Ge₂Si₅C(010) surface (space group Cm), 5.5 Å film by r2SCAN (remark: doubtful: the cells may differ in a second way, such as a distortion that only some of them made, so their differences needn't come from the stated change) => surface energy σ 1.12 J/m^2
SrCaTe₄(100) surface (space group P4/nbm), 13.7 Å film by LDA (remark: doubtful: it includes the strain energy of another functional's geometry) => surface energy σ 0.59 J/m^2
TaW2MoP4 (space group P-6m2), (11-20) surface, 6.5 Å film by SevenNet-l3i5 (machine-learned potential) => surface energy σ 2.07 J/m^2
HgZn₂S₃(110) surface (space group P2₁), 7.6 Å film by r²SCAN+D3(BJ) => surface energy σ 0.51 J/m^2
Ni₂AuAgSn₄(010) surface (space group C2/m), 4.1 Å film by r²SCAN+rVV10 => surface energy σ 1.06 J/m^2
Mn₃Fe₄(112̄0) surface (space group R3m), 6.1 Å film by PBEsol (remark: not the ground state; doubtful) => surface energy σ 3.30 J/m^2
InTeS(010) surface (space group P2₁/c), 10.4 Å film by HSE06 (remark: doubtful: it includes the strain energy of another functional's geometry) => surface energy σ 0.16 J/m^2
U₂O₂Te(101) surface (space group I4/mmm), 3.7 Å film by PBEsol+SOC => surface energy σ 1.04 J/m^2